Simulation summary

At the PBEsol level, Zr2TeSe6 (space group C2/m) shows a mean distance from Zr to its 6 nearest neighbours of 2.686 Å. At the r²SCAN+D3(BJ) level, Al4HfZrN4 (space group P2/m) shows a mean distance from Zr to its 6 nearest neighbours of 2.366 Å and a mean distance from Hf to its 6 nearest neighbours of 2.349 Å. According to r²SCAN+D3(BJ), HfZr3S2Se4Te2 (space group Cm) has a mean distance from Zr to its 6 nearest neighbours of 2.703 Å and a mean distance from Hf to its 6 nearest neighbours of 2.716 Å. At the PBEsol level, the lead zirconium oxide PbZrO3 (space group Cm) shows a mean distance from Zr to its 6 nearest neighbours of 2.101 Å.